When Pd_Ir at the 1/2⟨110⟩ edge dislocation in iridium (space group Fm-3m) (Burgers vector 1/2⟨110⟩, line along ⟨112⟩, glide plane (111), one defect per 9.4 Å of line) is calculated with GGA-PBEsol, the dNN(Pd) in the bulk is 2.73 Å and the net charge on the palladium atom from Löwdin population analysis, in the bulk is 0.24 e.